{"formula": "rutile TiO2 with 6 Sn for Ti in 8 formula units", "case": "one quasi-random cell, stress-free, space group Cm, the ideal rutile cell's axes a ≤ b", "xc": "PBEsol", "remark": "the same calculation in r2SCAN+rVV10 missed its lab check; functionals disagree on whether it's polar; undoped rutile TiO2 comes out much too soft", "ω_soft (E ∥ a) [1/cm]": 83, "soft TO mode frequency for E ∥ b [1/cm]": 83, "c-axis soft-mode frequency [1/cm]": 373, "soft-mode fraction of the ionic dielectric constant along a": 0.29, "fraction of the b-axis ionic permittivity due to the soft mode": 0.29, "soft-mode fraction of the ionic dielectric constant along c": 0.70}
{"formula": "gas-phase dissociation In(vinyl)3 → In(vinyl)2 + C2H3", "xc": "r²SCAN-D4//ωB97X-D3(BJ)", "remark": "not checked against measurements", "bond dissociation energy at 0 K [eV]": 2.78}
{"formula": "hydrogenated amorphous silicon carbide (SiC:H) with 42% H (modelled as Si40C44H60)", "case": "one Xe atom", "xc": "r²SCAN on r²SCAN+rVV10 geometries", "remark": "not checked against measurements; the glass is a bond-switching model; in some cells the top is approximate, as no saddle converged", "median permeation barrier over 5 cells (highest point on the lowest-barrier path through the glass, relative to the free gas) [eV]": 4.07, "median diffusion barrier over 5 cells (highest point on the lowest-barrier path through the glass, relative to the lowest-energy site) [eV]": 3.29}
{"formula": "gas-phase dissociative ionization e⁻ + Pt(MeCp)Me → Pt(MeCp) + CH3⁺ + 2 e⁻", "xc": "B2GP-PLYP-D3(BJ)//ωB97X-D3(BJ)", "remark": "not checked against measurements; a ground state's spin is unsure", "thermodynamic threshold energy at 0 K [eV]": 12.70}
{"formula": "gas-phase reaction In(MeCp) → In + MeCp", "xc": "a collision-limit estimate on ωB97M(2)//PBE0-D3(BJ)", "remark": "not checked against measurements; spin-orbit coupling is treated only roughly", "upper limit of log10 k∞ (k∞ in s⁻¹) at 200 °C": -17.3, "upper limit of log10 k∞ (k∞ in s⁻¹) at 300 °C": -11.4, "upper limit of log10 k∞ (k∞ in s⁻¹) at 400 °C": -7.2}
{"formula": "amorphous InGaZnO_x (In/Ga/Zn molar ratio 3/2/1)", "case": "Ga atom (bonded to 4 O; 3.95 Å from the defect) at interstitial H (charge -1; as a hydroxyl; nearest metals Zn at 2.5 Å, Ga at 2.5 Å, In at 2.7 Å, In at 2.8 Å and Ga at 3.0 Å)", "xc": "r2SCAN", "remark": "such values missed their lab check; a learned potential made the glass; metals trap two of the electrons, and in HSE06 such forms are almost never as stable as charge +1", "nuclear quadrupole coupling constant C_Q of ⁷¹Ga [MHz]": -8.8, "asymmetry parameter η of the electric field gradient tensor": 0.78}
{"formula": "a-InGaZnO4 (cooling rate 3 K/ps)", "case": "O atom (bonded to 1 In, 1 Ga and 1 Zn; to 1 In and 3 Zn without the defect; 1.64 Å from the defect) at an O vacancy holding one H (charge +1; as H on metal; the missing O was bonded to 1 In, 1 Ga and 1 Zn; nearest metals In at 1.7 Å, Ga at 2.1 Å, Zn at 2.2 Å, Zn at 2.8 Å and Ga at 3.0 Å)", "xc": "HSE06 on r²SCAN geometries", "remark": "such values missed their lab check; a learned potential made the glass", "¹⁷O quadrupolar coupling constant C_Q [MHz]": 5.17}
{"formula": "gas-phase reaction NiCl2(NH3) → NiCl2 + NH3", "xc": "PBE0-D3(BJ)", "d(Ni-N) to the leaving ligand in the reactant [angstrom]": 2.024, "total Wiberg-Mayer bond index to the leaving ligand": 0.34, "inverse compliance constant of the breaking bond [N/m]": 130, "total Bader charge of the departing ligand in the reactant complex [e]": 0.16, "electronic dissociation energy to frozen fragments [kJ mol⁻¹]": 139}
{"formula": "amorphous InGaZnO_x (In/Ga/Zn molar ratio 3/1/2)", "case": "Ga atom (bonded to 4 O; 3.48 Å from the defect) at interstitial H (charge +1; as a hydroxyl; nearest metals Zn at 2.3 Å, Zn at 2.4 Å, In at 2.6 Å, In at 2.6 Å and In at 2.8 Å)", "xc": "r2SCAN", "remark": "not checked against measurements; a learned potential made the glass; without the cell's charged background, about 0.2 eV higher per unit of positive charge; with the core hole its sign may differ", "Ga 1s binding energy shift in the initial-state approximation, relative to the Ga mean in the pristine film [eV]": -0.05, "defect-induced initial-state shift in the Ga 1s binding energy of the same atom [eV]": -0.12}
{"formula": "Hf(NEtMe)4 adsorbed on β-Si3N4(0001) with 6.0 OH and 6.0 NH per nm²", "case": "associative (non-dissociative) adsorption at 0.67 nm⁻²", "xc": "rev-vdW-DF2//r²SCAN+rVV10", "remark": "not checked against measurements; the surface is metastable, as it has a lower form; at best metastable, as a reacted form is lower in r2SCAN+rVV10", "ΔE_ads (negative means binding) [eV]": -0.93}
{"formula": "reaction Ni(CH2CHCH2)(Cp)* → Ni(Cp)* + CH2CHCH2* on Al/Ni-terminated NiAl(110) precovered with 2.1 CH2CHCH2 per nm²", "case": "cell cross-section 0.94 nm^2", "xc": "RPBE//rev-vdW-DF2", "remark": "DFT didn't follow the whole path", "transition-state energy referenced to the vapour-phase reactant [eV]": 1.86}
{"formula": "a-HfO2 with a surface OH coverage of 6.7 per nm²", "case": "reaction O-[C3H9Si]* + HfCp(NMe2)3 → O-Hf(C5H5)(NMe2)2* + [C3H9Si]NMe2 (HfCp(NMe2)3 = (cyclopentadienyl)tris(dimethylamido)hafnium) at a full inhibitor layer of (dimethylamino)trimethylsilane (bound by SiMe3(NMe2) + H* → SiC3H9* + C2H7N; 2.5 per nm²), less one molecule per cell,, supercell area 1.19 nm², p_gas = 10 Pa", "xc": "transition-state theory on optB88-vdW//r²SCAN+rVV10", "remark": "not checked against measurements; from a constrained structure, not a true saddle; one patch of a glass that a learned potential made; the true top may be higher; with estimated vibrations", "log10(k/s⁻¹) from the adsorbed state at 250 °C": -9.8}
{"formula": "O-covered Mo(110) (0.50 ML, threefold sites, 2×1)", "case": "I atom (bonded to Si) of intact adsorbed SiH2I2, adsorption density 0.89 nm⁻²", "xc": "PBEsol ΔSCF on r²SCAN+rVV10 geometries", "remark": "its lab check passed, but had no case like this; at best metastable, as a reacted form is lower", "BE(I 3d5/2) relative to the Fermi edge with single-line experimental calibration [eV]": 620.43}
{"formula": "C3La2Ni5", "sg": "P4/mbm, no. 127", "case": "r2SCAN-relaxed structure", "xc": "r²SCAN + Boltzmann transport with a constant mean free path", "remark": "this method missed its lab check", "ordinary low-field Hall coefficient RH for B ∥ a at 295 K (negative for electrons) [×10⁻¹⁰ m³/C]": 27.8, "low-field ordinary Hall coefficient RH at 295 K for B ∥ c [×10⁻¹⁰ m³/C]": 49.7, "295 K ordinary Hall coeff. (low field, avg. over directions, − for electrons, + for holes) [×10⁻¹⁰ m³/C]": 35.1}
{"formula": "interstitial O atom in the vicinity of the SiO2/Si3N4 interface", "case": "site in a-Si3N4 at 2.4 Å from interface no. 1, coordinated by 2 Si in the 0 state and by 2 Si in the -2 state", "xc": "r2SCAN", "remark": "one site in one model; the same calculation in HSE06 missed its lab check", "effective correlation energy U_eff at charge state -1 [eV]": -0.55}
{"formula": "the gas-phase reaction InCl3(AsH3) → InCl3 + AsH3", "xc": "ωB97M(2)//PBE0-D3(BJ)", "remark": "this method missed its lab check", "bond strength as the dissociation enthalpy at T = 298 K [kJ mol⁻¹]": 58.1}